Computed values

Zr₂PdGa₈ (P4/mmm, tetragonal) was studied in r2SCAN, where its formation enthalpy equals -0.46 eV per atom.
SnSb₂O₆ (P3̄1m, trigonal) was studied in r2SCAN, where its formation enthalpy equals -1.46 eV per atom.
Ba₂ZnSb₂ (Cmc2₁, orthorhombic) was studied in r2SCAN+rVV10, where its formation enthalpy equals -1.01 eV per atom.
Mg₃BiN (C2/m, monoclinic) was studied in r2SCAN, where its formation enthalpy equals -0.51 eV per atom.
Within r2SCAN+rVV10, Cs₂AgICl₆ (I4/mmm, tetragonal) is found to have a formation enthalpy of -1.25 eV per atom.
Within r2SCAN, Ti₃Mo₃Ge₂Si (P6̄2m, hexagonal) is found to have a formation enthalpy of -0.54 eV per atom.
Within r2SCAN, MgAu₂In (P2/m, monoclinic) is found to have a formation enthalpy of -0.40 eV per atom.
Within r2SCAN, Ca3Pt2Zn2P4 (P-3m1) is found to have a formation enthalpy of -1.07 eV per atom.
CoHf₆Br₁₅ (Im3̄m, cubic) was studied in r2SCAN+rVV10, where its formation enthalpy equals -1.49 eV per atom.
K₂WO₂F₄ (C2/m, monoclinic) was studied in r2SCAN, where its formation enthalpy equals -2.75 eV per atom.
Within r2SCAN, Ti₄Nb₃Rh (Pmmm, orthorhombic) is found to have a formation enthalpy of -0.17 eV per atom.
Within r2SCAN+rVV10, Ba₂CeZrS₆ (P2₁/c, monoclinic) is found to have a formation enthalpy of -2.20 eV per atom.